Computed values

With DFT-PBE, we obtain for VMg2BiO6 (space group Pnma, no. 62) a static permittivity of 13.